{"compound": "BaGa5", "space_group": "P6/mmm", "method": "DFT (r2SCAN)", "average volume per atom [Å^3/atom]": 22.4}
{"compound": "TiVO4", "space_group": "P-421m, #113", "method": "MACE-MPA-0 (machine-learned potential)", "average volume per atom [Å^3/atom]": 10.5}
{"compound": "Ge2Bi2S2Te3", "space_group": "Cm", "method": "SevenNet-0 (machine-learned potential)", "average volume per atom [Å^3/atom]": 30.7}
{"compound": "Na3I2Cl", "space_group": "C2/c, #15", "method": "SevenNet-0 (machine-learned potential)", "average volume per atom [Å^3/atom]": 30.8}